Formula	Space group	Method	Remark	Result
Sn3W(PO4)6	R3	DFT-r2SCAN	signs depend on the cell's orientation	second-harmonic coefficient (d33) -2.02 pm/V; second-harmonic coefficient (d22) 1.79 pm/V; second-harmonic coefficient (d11) -1.43 pm/V; second-harmonic coefficient (d31) 1.03 pm/V
swedenborgite (Be4NaO7Sb)	-	DFT-r2SCAN	signs depend on the cell's orientation	second-harmonic coefficient (d33) 0.42 pm/V; second-harmonic coefficient (d31) -0.21 pm/V